First-principles data

formula  symmetry  case  method  result  expt.
ScLiSe<sub>2</sub>  P-3m1, no. 164  -  MACE-MPA-0+D3(BJ) (machine-learned potential)  elastic stiffness constant C<sub>44</sub> 33.55 GPa; VRH Poisson's ratio 0.205; longitudinal acoustic velocity (polycrystalline average) 4.846 km s⁻¹; transverse acoustic velocity v<sub>T</sub> in polycrystalline form 2.952 km s⁻¹; θ<sub>D</sub> from elastic constants 359.4 K  -
Cu<sub>4</sub>BP  P4/mmm, no. 123  -  SevenNet-l3i5 (machine-learned potential)  elastic stiffness constant C<sub>44</sub> 50.17 GPa; VRH Poisson's ratio 0.356; longitudinal acoustic velocity (polycrystalline average) 5.641 km s⁻¹; transverse acoustic velocity v<sub>T</sub> in polycrystalline form 2.667 km s⁻¹; θ<sub>D</sub> from elastic constants 391.4 K  -
TiAgAl  P6<sub>3</sub>/mmc, no. 194  -  MACE-MPA-0 (machine-learned potential)  elastic stiffness constant C<sub>44</sub> 41.96 GPa; VRH Poisson's ratio 0.278; longitudinal acoustic velocity (polycrystalline average) 5.106 km s⁻¹; transverse acoustic velocity v<sub>T</sub> in polycrystalline form 2.833 km s⁻¹; θ<sub>D</sub> from elastic constants 368.1 K  -
rhombohedral BaTiO<sub>3</sub>  -  pressure: 8 GPa  PET-OMAD-S (machine-learned potential)  elastic stiffness constant C<sub>44</sub> 69.81 GPa; VRH Poisson's ratio 0.268; longitudinal acoustic velocity (polycrystalline average) 6.608 km s⁻¹; transverse acoustic velocity v<sub>T</sub> in polycrystalline form 3.721 km s⁻¹; θ<sub>D</sub> from elastic constants 537.6 K  BaTiO3 (P4mm) at ambient pressure: Poisson's ratio 0.31 (ceramic, density 5.5 g/cm3), longitudinal speed of sound 5.65 km/s (density 5.5 g/cm3), transverse speed of sound 3.03 km/s (293 K, sample density 5.5 g/cm3)
LaYO2  R-3m  -  r2SCAN  elastic stiffness constant C<sub>44</sub> 42.46 GPa; VRH Poisson's ratio 0.308; longitudinal acoustic velocity (polycrystalline average) 5.524 km s⁻¹; transverse acoustic velocity v<sub>T</sub> in polycrystalline form 2.908 km s⁻¹; θ<sub>D</sub> from elastic constants 351.5 K  -
RbNa<sub>2</sub>SbO<sub>4</sub>  I-42m, no. 121  -  MACE-MPA-0+D3(BJ) (machine-learned potential)  elastic stiffness constant C<sub>44</sub> 19.52 GPa; VRH Poisson's ratio 0.307; longitudinal acoustic velocity (polycrystalline average) 4.255 km s⁻¹; transverse acoustic velocity v<sub>T</sub> in polycrystalline form 2.247 km s⁻¹; θ<sub>D</sub> from elastic constants 290.4 K  -
Ti<sub>4</sub>IrZn<sub>3</sub>  P4/mmm, no. 123  -  PET-OMat-S (machine-learned potential)  elastic stiffness constant C<sub>44</sub> 66.18 GPa; VRH Poisson's ratio 0.353; longitudinal acoustic velocity (polycrystalline average) 4.930 km s⁻¹; transverse acoustic velocity v<sub>T</sub> in polycrystalline form 2.349 km s⁻¹; θ<sub>D</sub> from elastic constants 316.2 K  -
W<sub>2</sub>Nb<sub>2</sub>GeSi<sub>7</sub>  P4mm, no. 99  -  MACE-MPA-0 (machine-learned potential)  elastic stiffness constant C<sub>44</sub> 145.0 GPa; VRH Poisson's ratio 0.233; longitudinal acoustic velocity (polycrystalline average) 7.257 km s⁻¹; transverse acoustic velocity v<sub>T</sub> in polycrystalline form 4.284 km s⁻¹; θ<sub>D</sub> from elastic constants 582.8 K  -
KLiZnO2  P3m1  -  MACE-MPA-0 (machine-learned potential)  elastic stiffness constant C<sub>44</sub> 34.35 GPa; VRH Poisson's ratio 0.253; longitudinal acoustic velocity (polycrystalline average) 5.711 km s⁻¹; transverse acoustic velocity v<sub>T</sub> in polycrystalline form 3.283 km s⁻¹; θ<sub>D</sub> from elastic constants 460.3 K  -
In₃Cu₃NbTa  P4mm  -  PET-OMAD-S (machine-learned potential)  elastic stiffness constant C<sub>44</sub> 49.45 GPa; VRH Poisson's ratio 0.309; longitudinal acoustic velocity (polycrystalline average) 4.401 km s⁻¹; transverse acoustic velocity v<sub>T</sub> in polycrystalline form 2.316 km s⁻¹; θ<sub>D</sub> from elastic constants 301.1 K  -
K<sub>2</sub>BeGeTe<sub>4</sub>  I-4, no. 82  -  PBEsol  elastic stiffness constant C<sub>44</sub> 10.39 GPa  -
Ni<sub>2</sub>Bi  Fd-3m, no. 227  -  PBEsol  elastic stiffness constant C<sub>44</sub> 35.73 GPa; maximum local spin moment 0.353 Bohr magnetons; VRH Poisson's ratio 0.410; longitudinal acoustic velocity (polycrystalline average) 3.776 km s⁻¹; transverse acoustic velocity v<sub>T</sub> in polycrystalline form 1.475 km s⁻¹; θ<sub>D</sub> from elastic constants 201.1 K  -
Hf3ScTi4As4  I4mm  -  MACE-MPA-0 (machine-learned potential)  elastic stiffness constant C<sub>44</sub> 78.21 GPa; VRH Poisson's ratio 0.289; longitudinal acoustic velocity (polycrystalline average) 5.259 km s⁻¹; transverse acoustic velocity v<sub>T</sub> in polycrystalline form 2.865 km s⁻¹; θ<sub>D</sub> from elastic constants 369.9 K  -
KBaSF  P4/nmm, no. 129  -  PET-MAD-S 1.6 (machine-learned potential)  elastic stiffness constant C<sub>44</sub> 15.18 GPa; VRH Poisson's ratio 0.295; longitudinal acoustic velocity (polycrystalline average) 3.931 km s⁻¹; transverse acoustic velocity v<sub>T</sub> in polycrystalline form 2.121 km s⁻¹; θ<sub>D</sub> from elastic constants 238.8 K  -
Mg<sub>3</sub>Sc<sub>2</sub>Fe  P4/mmm, no. 123  -  MACE-MPA-0 (machine-learned potential)  elastic stiffness constant C<sub>44</sub> 34.90 GPa; VRH Poisson's ratio 0.259; longitudinal acoustic velocity (polycrystalline average) 5.640 km s⁻¹; transverse acoustic velocity v<sub>T</sub> in polycrystalline form 3.218 km s⁻¹; θ<sub>D</sub> from elastic constants 387.7 K  -
Be4SiGe  R-3m  -  PET-OMAD-S (machine-learned potential)  elastic stiffness constant C<sub>44</sub> 37.73 GPa; VRH Poisson's ratio 0.284; longitudinal acoustic velocity (polycrystalline average) 7.034 km s⁻¹; transverse acoustic velocity v<sub>T</sub> in polycrystalline form 3.866 km s⁻¹; θ<sub>D</sub> from elastic constants 554.2 K  -